[PBEsol at r2SCAN's lattice] 4H-SiC [P63mc], vacancy-chlorine pair (Va(C)–Cl(C)), polytype 4H, defect charge +2, local symmetry C1: mean distance from Cl to 3 Si neighbours (for the defect's Cl) = 2.260 Å